DFT results

| Crystal | Symmetry | System | Functional | Remark | Result |
|---|---|---|---|---|---|
| AlInSb$_2$ | R3m | -0.8% [11$\bar{2}$0] uniaxial strain | DFT-r2SCAN | without LO-TO splitting | top zone-centre optical mode 320 1/cm |
| Sr2IrCu | R3m | - | DFT-r2SCAN | - | wavenumber of the lowest-lying optical phonon at the Brillouin zone centre (negative if imaginary) 80.73 1/cm |
| Y$_2$C$_3$N$_6$ | C2/m | - | PET-OMat-S (machine-learned potential) | - | V/N 13 Å^3/atom |
| Ga$_3$B$_2$As$_5$ | Imm2 | - | TPSS | doubtful: it includes the strain energy of another functional's geometry | enthalpy of formation -0.1 eV per atom |
| WPt2Al | P4/mmm | - | PET-OMAD-S (machine-learned potential) | - | modulus of rigidity (Hill average) 104.1 GPa; Young's modulus E in the Hill approximation 273.4 GPa; C$_{11}$ 421.2 GPa; C$_{12}$ 129.4 GPa; C$_{13}$ 187.5 GPa; C$_{33}$ 351.0 GPa |
| Cs₃TaS₂Se₂ | Fmm2 | - | PET-OMAD-S (machine-learned potential) | - | V/N 37 Å^3/atom |
| MgK₂ZnH₆ | Fm3̄m | - | PET-MAD-S 1.6 (machine-learned potential) | - | modulus of rigidity (Hill average) 34.10 GPa; Young's modulus E in the Hill approximation 81.46 GPa; C$_{11}$ 69.77 GPa; C$_{12}$ 31.78 GPa; C$_{44}$ 50.41 GPa; maximum phonon frequency at Γ (simulation cell) 1354 1/cm |
| Ag$_2$BeBr$_4$ | I$\bar{4}$2m | - | DFT-r2SCAN | - | V/N 30 Å^3/atom |